Computed values

An ultrathin sheet of 4H-tin(IV) sulfide (2 ML) was studied in DFT (LDA), where its mean electron mass equals 0.35 electron masses.
NaLiTaNbO6 in R3 was studied in DFT (PBE) (remark: doubtful), where its mean electron mass equals 2.94 electron masses.
Within RPBE, orthorhombic SiCO4 in C222_1, #20 is found to have a mean electron mass of 0.80 electron masses.
monoclinic ordered In0.25Al0.75As0.75Sb0.25 in Cm, #8 was studied in DFT (r2SCAN), where its mean electron mass equals 0.11 electron masses.